r²SCAN+rVV10//rev-vdW-DF2 gives CHOH(ads) on Ru(0001) at a preadsorbed p-cymene coverage of 0.6 nm⁻² (1.59 nm² cell, cymene: p-cymene) (remark: the same calculation in rev-vdW-DF2 missed its lab check on clean surfaces; an adsorbed state may be short-lived; the clean surface's cell may differ in width) a shift in adsorption energy vs. the clean surface (positive if weaker) of 0.16 eV. rev-vdW-DF2 predicts that (CH<sub>3</sub>)<sub>3</sub>CN-precovered Mo(110) (2.9 (CH<sub>3</sub>)<sub>3</sub>CN per nm²) with adsorbed H<sub>2</sub>O (A = 1.75 nm²) (remark: this method missed its lab check on clean surfaces; the clean surface's cell may differ in width) has a shift in adsorption energy vs. the clean surface (positive if weaker) of 0.19 eV. RPBE//rev-vdW-DF2 predicts that NH-precovered Rh(111) (3.8 NH per nm²) with adsorbed Rh(CH<sub>2</sub>CHCH<sub>2</sub>)<sub>3</sub> (A = 1.57 nm²) (remark: the same calculation in rev-vdW-DF2 missed its lab check on clean surfaces; it may split as it lands) has a shift in adsorption energy vs. the clean surface (positive if weaker) of 0.79 eV. rev-vdW-DF2 gives atomic H on RuAl(100), Al termination, precovered by 9.3 Al per nm² (A = 1.07 nm²) (remark: this method missed its lab check on clean surfaces; the clean surface was searched harder than the layer) a shift in adsorption energy vs. the clean surface (positive if weaker) of 0.11 eV. r²SCAN+rVV10//rev-vdW-DF2 gives Ir(hfac)(CO)2 adsorbed on Ir(211) precovered with 5.5 H per nm² (1.82 nm² cell, hfac: hexafluoroacetylacetonate) (remark: the same calculation in rev-vdW-DF2 missed its lab check on clean surfaces; an adsorbed state may be short-lived) a shift in adsorption energy vs. the clean surface (positive if weaker) of 1.29 eV.